DFT results

## the gas-phase dissociation GaHMe2⁻ → GaMe2 + H⁻
ωB97M-V//ωB97X-D3(BJ) results
remark: not checked against measurements; the ion is at best metastable
0 K dissociation energy: 2.55 eV

## gas-phase dissociation B(CH2SiMe3)Cl2⁻ → B(CH2SiMe3)Cl⁻ + Cl
ωB97M-V//ωB97X-D3(BJ) results
remark: not checked against measurements; the ion is at best metastable
0 K dissociation energy: 4.49 eV

## RuO2F⁻(g) → RuO2(g) + F⁻(g)
ωB97M-V//ωB97X-D3(BJ) results
remark: not checked against measurements
0 K dissociation energy: 3.74 eV

## gas-phase release of a singly charged hydrogen cation from AlH2(OH2)⁺ to form AlH(OH2)
ωB97M-V//ωB97X-D3(BJ) results
remark: not checked against measurements; a structure keeps a stray imaginary mode
0 K dissociation energy: 10.15 eV

## gas-phase dissociation GaMe(OiPr)⁺ → GaMe⁺ + OiPr
ωB97M-V//ωB97X-D3(BJ) results
remark: not checked against measurements
0 K dissociation energy: 3.77 eV

## gas-phase release of a singly charged oxygen cation from ReO3⁺ to form ReO2
ωB97M-V//ωB97X-D3(BJ) results
remark: not checked against measurements
0 K dissociation energy: 9.41 eV

## gas-phase fragmentation of the SeHF⁻ anion to SeF⁻ and atomic hydrogen
ωB97M-V//ωB97X-D3(BJ) results
remark: not checked against measurements
0 K dissociation energy: 1.93 eV

## F loss from CFClBrI⁺ to give CClBrI⁺ in the gas phase
ωB97M-V//ωB97X-D3(BJ) results
remark: not checked against measurements
0 K dissociation energy: 2.44 eV

## HCOF⁻(g) → FCO(g) + H⁻(g)
ωB97M-V//ωB97X-D3(BJ) results
remark: not checked against measurements; the ion is at best metastable
0 K dissociation energy: 2.93 eV

## gas-phase fragmentation of the MoF3Cl⁻ anion to MoF2Cl⁻ and atomic fluorine
ωB97M-V//ωB97X-D3(BJ) results
remark: not checked against measurements
0 K dissociation energy: 5.36 eV

## gas-phase dissociation TaCl4(OEt)⁺ → TaCl4⁺ + OEt
ωB97M-V//ωB97X-D3(BJ) results
remark: not checked against measurements; a structure keeps a stray imaginary mode
0 K dissociation energy: 1.51 eV

## the gas-phase dissociation Ir(MeCp)(CO)2⁺ → Ir(CO)2 + MeCp⁺
ωB97M-V//ωB97X-D3(BJ) results
remark: not checked against measurements; a ground state's spin is unsure
0 K dissociation energy: 4.82 eV

## formation of the NH2⁻ fragment ion from gas-phase Bi(NH2)2⁻ by neutral loss of Bi(NH2)
ωB97M-V//ωB97X-D3(BJ) results
remark: not checked against measurements
0 K dissociation energy: 2.46 eV

## H loss from H2NCH2CH2NH2⁺ to give NH2CHCH2NH2⁺ in the gas phase, parent molecule: ethylenediamine
ωB97M-V//ωB97X-D3(BJ) results
remark: not checked against measurements
0 K dissociation energy: 1.16 eV

## gas-phase release of a singly charged bromine cation from MoBr2(CO)⁺ to form MoBr(CO)
ωB97M-V//ωB97X-D3(BJ) results
remark: not checked against measurements
0 K dissociation energy: 6.53 eV

## gas-phase dissociation Si(tBu)Cl2⁺ → SiCl2 + tBu⁺
ωB97M-V//ωB97X-D3(BJ) results
remark: not checked against measurements; unsure, as CCSD(T) disagrees
0 K dissociation energy: 1.26 eV